Simulation summary

Compound	Case	Theory	Remark	Average Bader charge of the cations in cation plane 13 [e]	Average Bader charge of the cations in cation plane 14 [e]	Average Bader charge of the cations in cation plane 15 [e]	Average Bader charge of the cations in cation plane 16 [e]
short-circuited Cu(001)/PbTiO₃(001)/Cu(001) capacitor with a tetragonal P4mm film	16 cation planes thick, ending in TiO₂ below and PbO above, fcc Cu strained to fit the film, abrupt single-domain model, polarized toward the top interface, planes counted from the interface that the polarization points away from	r2SCAN+rVV10	not checked against measurements; the electrode is strained by up to 8.7%	2.30	1.43	2.30	1.03